bare α-Al2O3(0001), surface O atom (bonded to 5 Al; 2.2 Å below the adsorbate-free surface's top heavy atom; one of 2 alike) beside reacted AlHMe2 (split into CH3Al (on O), H (on Al) and CH3 (on Al)), coverage 0.73 per nm² by r2SCAN+rVV10 (remark: other products may be lower) -> shortest O–Al bond length 1.86 Å, maximum O–Al bond length 2.12 Å